r2SCAN meta-GGA gives S at the Rh Σ3 (111)[1-10] symmetric tilt GB (fcc) (substituting for Rh on the boundary plane, one solute atom per 0.75 nm²) (remark: this method missed its lab check) a solute segregation energy, referenced to a substitutional site in bulk Rh (negative values favour segregation) of -0.08 eV.